BaC4O4 (I4/mcm) was studied in r2SCAN, where its strongest infrared line equals 1534 cm-1, its strongest infrared line's intensity equals 3525 km/mol, its total infrared intensity equals 7881 km/mol and its highest polar longitudinal frequency equals 1660 cm-1.
Within r2SCAN, scandium hafnium oxide (Sc4Hf3O12) (P-1) is found to have a strongest infrared line of 373 cm-1, a strongest infrared line's intensity of 2568 km/mol, a total infrared intensity of 20550 km/mol and a highest polar longitudinal frequency of 764 cm-1.
Within r²SCAN+rVV10 and r²SCAN, CaC2O4·3H2O (P-1) is found to have a strongest infrared line of 3216 cm-1, a strongest infrared line's intensity of 2468 km/mol, a total infrared intensity of 13639 km/mol and a highest polar longitudinal frequency of 3632 cm-1.
calcium manganese phosphide (CaMn2P2) (I4/mmm) was studied in r²SCAN+U and HSE06, where its strongest infrared line equals 273 cm-1, its strongest infrared line's intensity equals 1145 km/mol, its total infrared intensity equals 2301 km/mol and its highest polar longitudinal frequency equals 327 cm-1.
zinc iron tin oxide (ZnFeSn2O6) (P1) was studied in r²SCAN+U and HSE06, where its strongest infrared line equals 466 cm-1, its strongest infrared line's intensity equals 952 km/mol, its total infrared intensity equals 6590 km/mol and its highest polar longitudinal frequency equals 671 cm-1.
Sr2B5O9(OH)·H2O (P1) was studied in r2SCAN, where its strongest infrared line equals 1901 cm-1, its strongest infrared line's intensity equals 1864 km/mol, its total infrared intensity equals 19609 km/mol and its highest polar longitudinal frequency equals 3803 cm-1.
Al3O3N (Pnma) was studied in r2SCAN, where its strongest infrared line equals 458 cm-1, its strongest infrared line's intensity equals 1025 km/mol, its total infrared intensity equals 6280 km/mol and its highest polar longitudinal frequency equals 994 cm-1.
cesium terbium cadmium selenide (CsTbCdSe3) (Cmcm) was studied in r²SCAN+rVV10 and r²SCAN, where its strongest infrared line equals 113 cm-1, its strongest infrared line's intensity equals 340 km/mol, its total infrared intensity equals 954 km/mol and its highest polar longitudinal frequency equals 220 cm-1.
Within r²SCAN+rVV10 and r²SCAN, InSbSe3 (Pnma) is found to have a strongest infrared line of 86 cm-1, a strongest infrared line's intensity of 393 km/mol, a total infrared intensity of 1674 km/mol and a highest polar longitudinal frequency of 223 cm-1.
AgTeS (P1) was studied in r²SCAN+rVV10 and r²SCAN, where its strongest infrared line equals 209 cm-1, its strongest infrared line's intensity equals 304 km/mol, its total infrared intensity equals 1390 km/mol and its highest polar longitudinal frequency equals 276 cm-1.
Within r²SCAN+U and HSE06, RbCr3O8 (C2/m) is found to have a strongest infrared line of 829 cm-1, a strongest infrared line's intensity of 3570 km/mol, a total infrared intensity of 9659 km/mol and a highest polar longitudinal frequency of 1039 cm-1.
Within r2SCAN, Na3MoO3F3 (R3) is found to have a strongest infrared line of 835 cm-1, a strongest infrared line's intensity of 1654 km/mol, a total infrared intensity of 3380 km/mol and a highest polar longitudinal frequency of 937 cm-1.
magnesium manganese oxide (Mg4MnO5) (C2/m) was studied in r²SCAN+U and HSE06, where its strongest infrared line equals 381 cm-1, its strongest infrared line's intensity equals 1364 km/mol, its total infrared intensity equals 6194 km/mol and its highest polar longitudinal frequency equals 691 cm-1.
potassium protactinium fluoride (K2PaF7) (C2/c) was studied in r2SCAN, where its strongest infrared line equals 410 cm-1, its strongest infrared line's intensity equals 581 km/mol, its total infrared intensity equals 2642 km/mol and its highest polar longitudinal frequency equals 543 cm-1.
verneite (Na2Ca3Al2F14) was studied in r2SCAN, where its strongest infrared line equals 608 cm-1, its strongest infrared line's intensity equals 1562 km/mol, its total infrared intensity equals 5630 km/mol and its highest polar longitudinal frequency equals 685 cm-1.
tin sulfide (SnS2) (Fd-3m) was studied in r2SCAN, where its strongest infrared line equals 233 cm-1, its strongest infrared line's intensity equals 783 km/mol, its total infrared intensity equals 1095 km/mol and its highest polar longitudinal frequency equals 336 cm-1.